crystal & case & method & remark & result \\
\hline
V_O+N near the a-Al2O3/ZnO(11-20) interface & 0.5 Å from interface 1 on the ZnO side & HSE06 & one site in one model; not checked against measurements & binding energy (positive if bound) relative to a free N atom (charge +2 before and after) 1.94 eV; binding energy (positive if bound) relative to a free N atom (charge +1 before and after) 3.49 eV; binding energy (positive if bound) relative to a free N atom (charge 0 before and after) 4.41 eV; binding energy (positive if bound) relative to a free N atom (Fermi level at mid-gap of ZnO) 2.91 eV; binding energy (positive if bound) relative to a free N atom (Fermi level at the CBM of ZnO) 5.90 eV \\
V_O–N complex near the a-Al2O3/1L-WSe2 interface & a-Al2O3 side of interface 1, d = 1.7 Å & r²SCAN+rVV10 & one site in one model; not checked against measurements & binding energy (positive if bound) relative to a free N atom (charge +1 before and after) 4.25 eV; binding energy (positive if bound) relative to a free N atom (charge 0 before and after) 4.86 eV; binding energy (positive if bound) relative to a free N atom (Fermi level at the VBM of monolayer WSe2) 5.24 eV; binding energy (positive if bound) relative to a free N atom (Fermi level at mid-gap of monolayer WSe2) 5.94 eV; binding energy (positive if bound) relative to a free N atom (Fermi level at the CBM of monolayer WSe2) 6.65 eV \\